Calculated properties

- single Cr adatom at a close-packed step on vicinal Al(100): r2SCAN+rVV10 nearest-neighbour distance to Al at the foot of the step 2.65 Å, absolute Hirshfeld spin moment at the foot of the step 4.19 Bohr magnetons